DFT results

Task: estimate the r²SCAN+rVV10 result for Cu3GeTe4 [I-42m, #121].
Answer: density ρ 6.23 g/cm^3, energy above the convex hull of competing phases -9 meV/atom, cohesive energy (E_coh) 3.43 eV/atom and density of states at the Fermi energy 0.41 per eV per atom

Q: What does DFT-r2SCAN give for AlScCO [R-3m, #166]?
A: The density ρ is 3.58 g/cm^3, the energy above the convex hull of competing phases is 15 meV/atom and the cohesive energy (E_coh) is 6.43 eV/atom.

Q: What does DFT-r2SCAN give for intermetallic Fe7Al [I4/mmm, #139]?
A: The density ρ is 7.31 g/cm^3, the energy above the convex hull of competing phases is 5 meV/atom, the cohesive energy (E_coh) is 4.63 eV/atom and the density of states at the Fermi energy is 0.45 per eV per atom.

Task: estimate the DFT-r2SCAN result for zirconium iron silicide (ZrFe4Si2) [P4_2/mnm, #136] (treated as non-magnetic).
Answer: density ρ 7.17 g/cm^3, cohesive energy (E_coh) 4.98 eV/atom and density of states at the Fermi energy 1.244 per eV per atom
Experimentally, ZrFe4Si2 (P42/mnm) has a density of 6.63 g/cm³.

Q: What does r²SCAN+rVV10 give for zinc-blende GaAs [F-43m, #216]?
A: The density ρ is 5.34 g/cm^3, the energy above the convex hull of competing phases is -441 meV/atom and the cohesive energy (E_coh) is 3.49 eV/atom.
When GaAs (F-43m) is measured, the density is 5.316 g/cm³ (zincblende, 300 K) and the cohesive energy is 3.35 eV per atom (Born-Haber cycle).

Task: estimate the DFT-r2SCAN result for Ga8BiAs7 [F-43m].
Answer: density ρ 5.63 g/cm^3, energy above the convex hull of competing phases 37 meV/atom and cohesive energy (E_coh) 3.18 eV/atom

Task: estimate the DFT-r2SCAN result for zirconium nickel silicide (ZrNi2Si3) [I4/mmm, #139].
Answer: density ρ 5.81 g/cm^3, energy above the convex hull of competing phases -11 meV/atom, cohesive energy (E_coh) 5.55 eV/atom and density of states at the Fermi energy 0.33 per eV per atom

Task: estimate the r²SCAN+rVV10 result for lanthanum tin selenide (La2SnSe) [I4_1/amd, #141].
Answer: density ρ 6.18 g/cm^3, energy above the convex hull of competing phases 11 meV/atom, cohesive energy (E_coh) 5.26 eV/atom and density of states at the Fermi energy 0.22 per eV per atom

Task: estimate the DFT-r2SCAN result for Al2SrSb2O7 [R32, #155].
Answer: density ρ 4.26 g/cm^3, energy above the convex hull of competing phases 25 meV/atom and cohesive energy (E_coh) 5.36 eV/atom

Task: estimate the DFT-r2SCAN result for magnesium cadmium sulfide (MgCd2S3) [Cmc2_1, #36].
Answer: density ρ 3.91 g/cm^3, energy above the convex hull of competing phases 8 meV/atom and cohesive energy (E_coh) 3.21 eV/atom

Task: estimate the r²SCAN+rVV10 result for epsilon-ZnO2H2.
Answer: density ρ 3.21 g/cm^3, energy above the convex hull of competing phases 8 meV/atom and cohesive energy (E_coh) 3.71 eV/atom
Measurements on ZnO2H2 (P212121) find a density of 3.053 g/cm³ (ε).

Q: What does DFT-r2SCAN give for GaGeO3 [P2_1/c, #14]?
A: The density ρ is 5.35 g/cm^3, the energy above the convex hull of competing phases is 132 meV/atom and the cohesive energy (E_coh) is 4.78 eV/atom.

Q: What does DFT-r2SCAN give for rhodium boride (Rh2B) [Pnma, #62]?
A: The density ρ is 10.45 g/cm^3, the energy above the convex hull of competing phases is 83 meV/atom, the cohesive energy (E_coh) is 5.92 eV/atom and the density of states at the Fermi energy is 0.77 per eV per atom.

Q: What does DFT-r2SCAN give for B1 HfN?
A: The density ρ is 13.82 g/cm^3, the energy above the convex hull of competing phases is 37 meV/atom, the cohesive energy (E_coh) is 7.52 eV/atom and the density of states at the Fermi energy is 0.30 per eV per atom.
In experiments on HfN (Fm-3m), the density is 13.84 g/cm³ (fcc, theoretical density) and the cohesive energy is 8.03 eV per atom (NaCl type).

Q: What does DFT-r2SCAN give for sodium beryllium antimonide (NaBeSb) [P6_3/mmc, #194]?
A: The density ρ is 3.68 g/cm^3, the energy above the convex hull of competing phases is 3 meV/atom and the cohesive energy (E_coh) is 2.78 eV/atom.
Experimentally, it has a density of 3.71 g/cm³ (Ni2In type, directly measured density).

Task: estimate the DFT-r2SCAN result for intermetallic MnFe4Ga [P-1, #2].
Answer: density ρ 7.70 g/cm^3, energy above the convex hull of competing phases 50 meV/atom, cohesive energy (E_coh) 4.17 eV/atom and density of states at the Fermi energy 0.57 per eV per atom

Q: What does DFT-r2SCAN give for intermetallic Li2ThPt2 [I4/mmm, #139]?
A: The density ρ is 11.10 g/cm^3, the energy above the convex hull of competing phases is 41 meV/atom, the cohesive energy (E_coh) is 4.95 eV/atom and the density of states at the Fermi energy is 0.44 per eV per atom.

Task: estimate the DFT-r2SCAN result for intermetallic MnCoGa [P-3m1, #164].
Answer: density ρ 7.99 g/cm^3, energy above the convex hull of competing phases 24 meV/atom, cohesive energy (E_coh) 3.83 eV/atom and density of states at the Fermi energy 0.51 per eV per atom

Task: estimate the DFT-r2SCAN result for pyrochlore Sc2Si2O7 [Fd-3m, #227].
Answer: density ρ 4.28 g/cm^3, energy above the convex hull of competing phases 68 meV/atom and cohesive energy (E_coh) 6.76 eV/atom
As measured, it has a density of 4.28 g/cm³ (pyrochlore).

Task: estimate the DFT-r2SCAN result for β-pyrochlore Os2KO6.
Answer: density ρ 6.67 g/cm^3, energy above the convex hull of competing phases 21 meV/atom, cohesive energy (E_coh) 5.11 eV/atom and density of states at the Fermi energy 0.25 per eV per atom

Q: What does DFT-r2SCAN give for hexagonal ZrO [P-62m]?
A: The density ρ is 6.92 g/cm^3, the energy above the convex hull of competing phases is -42 meV/atom, the cohesive energy (E_coh) is 7.17 eV/atom and the density of states at the Fermi energy is 0.02 per eV per atom.

Task: estimate the DFT-r2SCAN result for Cu2InGaTe4 [I-4].
Answer: density ρ 5.92 g/cm^3, energy above the convex hull of competing phases 4 meV/atom and cohesive energy (E_coh) 3.11 eV/atom

Task: estimate the DFT-r2SCAN result for intermetallic Zr4MoZn3 [P4/mmm, #123].
Answer: density ρ 7.35 g/cm^3, energy above the convex hull of competing phases 11 meV/atom, cohesive energy (E_coh) 4.36 eV/atom and density of states at the Fermi energy 0.61 per eV per atom

Task: estimate the r²SCAN+rVV10 result for aluminum bismuth antimonide (Al2BiSb) [I-42d, #122].
Answer: density ρ 5.24 g/cm^3 and cohesive energy (E_coh) 3.31 eV/atom

Q: What does DFT-r2SCAN give for Ga2H3P3O9 [P6_3/m, #176]?
A: The density ρ is 3.18 g/cm^3, the energy above the convex hull of competing phases is -9 meV/atom and the cohesive energy (E_coh) is 4.69 eV/atom.

Q: What does DFT-r2SCAN give for D019 InTi3?
A: The density ρ is 5.97 g/cm^3, the energy above the convex hull of competing phases is 20 meV/atom and the cohesive energy (E_coh) is 4.29 eV/atom.

Q: What does DFT-r2SCAN give for Mn5Si3-type Y5Si3?
A: The density ρ is 4.43 g/cm^3, the energy above the convex hull of competing phases is -54 meV/atom, the cohesive energy (E_coh) is 5.11 eV/atom and the density of states at the Fermi energy is 0.51 per eV per atom.
Experimentally, it has a density of 4.5 g/cm³ (D8_8).

Q: What does DFT-r2SCAN give for intermetallic Zr6CoBi2 [P-62m, #189]?
A: The density ρ is 8.57 g/cm^3, the energy above the convex hull of competing phases is -42 meV/atom, the cohesive energy (E_coh) is 5.22 eV/atom and the density of states at the Fermi energy is 0.66 per eV per atom.

Q: What does DFT-r2SCAN give for intermetallic Li2AuSn [F-43m, #216]?
A: The density ρ is 8.05 g/cm^3, the energy above the convex hull of competing phases is -56 meV/atom, the cohesive energy (E_coh) is 3.01 eV/atom and the density of states at the Fermi energy is 0.24 per eV per atom.

Q: What does DFT-r2SCAN give for barium magnesium germanide (BaMg3Ge2) [C2/m, #12]?
A: The density ρ is 3.96 g/cm^3, the energy above the convex hull of competing phases is 46 meV/atom, the cohesive energy (E_coh) is 2.95 eV/atom and the density of states at the Fermi energy is 0.14 per eV per atom.

Task: estimate the DFT-r2SCAN result for intermetallic Zr4MnCu [P4/mmm, #123].
Answer: density ρ 6.71 g/cm^3, energy above the convex hull of competing phases 47 meV/atom, cohesive energy (E_coh) 5.04 eV/atom and density of states at the Fermi energy 0.81 per eV per atom

Task: estimate the DFT-r2SCAN result for nickel tantalum oxide (NiTaO4) [I4_1md, #109].
Answer: density ρ 7.93 g/cm^3, energy above the convex hull of competing phases 55 meV/atom and cohesive energy (E_coh) 6.19 eV/atom